Calculated properties

## Mo2Pt (space group Cmcm)
r2SCAN, from the Fermi surface results
direction-averaged plasma frequency: 4.54 eV